Calculated properties

| Crystal | System | Method | Remark | Binding energy of the O 1s photoemission line (zero at the Fermi level, calibrated using one measured line) [eV] |
|---|---|---|---|---|
| clean (110)-oriented NiAl surface | O atom (bonded to C and Ti, and to Al of the surface; one of 3 alike) of intact adsorbed Ti(OMe)4, coverage 1.08 per nm² | RPBE ΔSCF on r2SCAN+rVV10 geometries | its lab check passed, but had no case like this | 531.77 |